- polar orthorhombic (Pca21) Hf$_{0.5}$Zr$_{0.5}$O$_{2}$ with Gd on 12.5% of the cation sites and Nb on 12.5% of the cation sites, stress-free, one quasi-random Hf12Zr12Gd4Nb4O64 cell, uniform polarization reversal through the tetragonal structure: r²SCAN+rVV10 (remark: 4f levels left out) volume per cation site (TS) 34.26 Å^3, calculated band gap E$_{g}$ (at the transition state) 3.58 eV
- HN(CH3)2 adsorbed on Si-terminated TaSi2(10-12): rev-vdW-DF2 (remark: this method missed its lab check on binding energies) ΔG$_{ads}$ (harmonic approximation, 200 °C, 10 Pa) 0.10 eV, ΔG$_{ads}$ (harmonic approximation, 300 °C, 10 Pa) 0.35 eV, ΔG$_{ads}$ (harmonic approximation, 400 °C, 10 Pa) 0.59 eV